When monoclinic Pt₄Zn₂SiGe (space group Pm, No. 6) is calculated with MACE-MPA-0 (machine-learned potential), the atomic volume is 16.3 Å^3/atom.
We ran PBEsol on monoclinic Al₅N₃As₂ (space group C2, No. 5) and found that its atomic volume is 14.3 Å^3/atom.
When tetragonal CaPdPtGe₂ (space group I4̄m2, No. 119) is calculated with SevenNet-0 (machine-learned potential), the atomic volume is 19.4 Å^3/atom.
When monoclinic Ac₂Cu₂O₅ (space group C2/m, No. 12) is calculated with PBEsol, the atomic volume is 14.9 Å^3/atom.
When tetragonal Ag₃Cu₂ (space group I4/mmm, No. 139) is calculated with MACE-MPA-0 (machine-learned potential), the atomic volume is 15.6 Å^3/atom.
We ran r²SCAN on rhombohedral Ba₂Pd₆CuP (space group R3̄m, No. 166) and found that its atomic volume is 20.6 Å^3/atom.
When tetragonal Nb₅VNi₂ (space group P4̄m2, No. 115) is calculated with SevenNet-0 (machine-learned potential), the atomic volume is 16.0 Å^3/atom.
We ran CAM-B3LYP on rhombohedral MgCdSn₂O₆ (space group R3, No. 146) and found that its atomic volume is 12.1 Å^3/atom.
When orthorhombic Y₈ON₃ (space group C222, No. 21) is calculated with SevenNet-0 (machine-learned potential), the atomic volume is 20.7 Å^3/atom.
When triclinic W₄AlIn₃O₁₆ (space group P1̄, No. 2) is calculated with PBEsol, the atomic volume is 11.6 Å^3/atom.
When orthorhombic Li₂GeS₃ (space group Imm2, No. 44) is calculated with r²SCAN, the atomic volume is 20.1 Å^3/atom.
We ran r²SCAN on tetragonal NbRuC (space group P4/nmm, No. 129) and found that its atomic volume is 12.3 Å^3/atom.
When monoclinic In₂Ga₂SSe₃ (space group Pm, No. 6) is calculated with r2SCAN+D3(BJ), the atomic volume is 26.2 Å^3/atom.
When Ba2CaLaTe4 (space group P2/m) is calculated with PBEsol, the atomic volume is 36.2 Å^3/atom.
When TaPd6Zn (space group P4/mmm) is calculated with r²SCAN, the atomic volume is 14.9 Å^3/atom.
When rhombohedral Ba₂AuO₂Cl (space group R3̄m, No. 166) is calculated with HSE06, the atomic volume is 26.1 Å^3/atom.